* m-hafnia, interstitial H adjacent to an In dopant on a Hf site, charge 0, C1 symmetry, local vibrational mode: the 2nd highest of 2, a bend or wag of H across its bond to O: DFT-r2SCAN harmonic isotopic shift on replacing ¹⁶O with ¹⁸O at a site 0.97 Å from the defect's H -3.0 cm-1
* 4H-SiC (P63mc), interstitial N next to interstitial O, 4H polytype, charge +1, Cs symmetry, local vibrational mode: the 5th highest of 5 found about its light atoms, in a phonon gap: DFT-r2SCAN (remark: its lab check passed, but had no case like this) harmonic wavenumber shift Δν on substituting ¹⁸O for ¹⁶O at the defect's oxygen site -10.3 cm-1, ²⁸Si→³⁰Si isotope shift of the harmonic frequency for one Si atom 1.63 Å from the defect's N -5.0 cm-1
* IGZO (P2/m), interstitial H, Ga and Zn ordered in rows, charge +1, C1 but nearly Cs symmetry, local vibrational mode: the 2nd highest of 3, a bend or wag of H across its bond to O: DFT-r2SCAN harmonic isotopic shift on replacing ¹⁶O with ¹⁸O at a site 0.97 Å from the defect's H -2.5 cm-1
* beta-silicon nitride (P63/m), antisite N on the Si sublattice, charge -2, C1 symmetry, local vibrational mode: the only one found about its light atoms, mainly a stretch of N-N, in a phonon gap: DFT-r2SCAN (remark: its lab check passed, but had no case like this; the defect has a further local mode, which wasn't calculated) ν_harm(¹⁵N) − ν_harm(¹⁴N) for isotopic substitution of the defect N -9.1 cm-1, change in harmonic vibrational wavenumber when one ¹⁴N lying 1.44 Å from the defect's nitrogen is replaced by ¹⁵N -8.8 cm-1
* silicon, substitutional N atom adjacent to a substitutional Ga atom, charge 0, C3v symmetry, local vibrational mode: the only one, 2-fold degenerate: DFT-r2SCAN ν_harm(¹⁵N) − ν_harm(¹⁴N) for isotopic substitution of the defect N -15.9 cm-1
* gallium nitride, interstitial H adjacent to an As dopant on a N site, charge +1, Cs symmetry, local vibrational mode: the 2nd highest of 4, a bend or wag of H across its bond to N: DFT-r2SCAN H→D isotope shift of the defect's harmonic vibrational frequency -304.7 cm-1, ratio of harmonic wavenumbers before and after replacing the H atom in the defect with deuterium 1.359, isotopic shift in harmonic frequency on replacing ¹⁴N with ¹⁵N at a site 1.03 Å from the defect's H -2.1 cm-1
* quartz (silica) (P3221), P dopant on a Si site adjacent to a F dopant on an O site, charge 0, C1 symmetry, local vibrational mode: the 2nd highest of 3, mainly a stretch of Si-F, in a phonon gap: DFT-r2SCAN (remark: its lab check passed, but had no case like this) ²⁸Si→³⁰Si isotope shift of the harmonic frequency for one Si atom 1.57 Å from the defect's F -12.8 cm-1
* alpha-aluminum oxide (R-3c), O self-interstitial adjacent to interstitial H, charge +1, C1 symmetry, local vibrational mode: the 3rd highest of 4, a bend or wag of H across its bond to O: DFT-r2SCAN H→D isotope shift of the defect's harmonic vibrational frequency -299.9 cm-1, ratio of harmonic wavenumbers before and after replacing the H atom in the defect with deuterium 1.326, harmonic isotopic shift on replacing ¹⁶O with ¹⁸O at a site 1.05 Å from the defect's H -3.4 cm-1
* hafnon (hafnium silicate), interstitial H adjacent to an O vacancy, charge -1, C1 symmetry, local vibrational mode: the 2nd highest of 2: DFT-r2SCAN (remark: may lie within the host's longitudinal optical band) harmonic isotopic shift on replacing ¹⁶O with ¹⁸O at a site 2.17 Å from the defect's H -6.3 cm-1
* CuAu-I ordered In0.5Ga0.5As (P-4m2), interstitial H adjacent to a Si dopant on a Ga site, In and Ga in alternate (001) planes (the real alloy is mostly random), charge 0, Cs symmetry, local vibrational mode: the 2nd highest of 5, a bend or wag of H across its bond to Si: DFT-r2SCAN H→D isotope shift of the defect's harmonic vibrational frequency -259.3 cm-1, ratio of harmonic wavenumbers before and after replacing the H atom in the defect with deuterium 1.407
* bixbyite indium(III) oxide, interstitial H adjacent to a Si dopant on an In site, charge +2, C1 symmetry, local vibrational mode: the 2nd highest of 7, a bend or wag of H across its bond to O: DFT-r2SCAN harmonic isotopic shift on replacing ¹⁶O with ¹⁸O at a site 0.98 Å from the defect's H -2.0 cm-1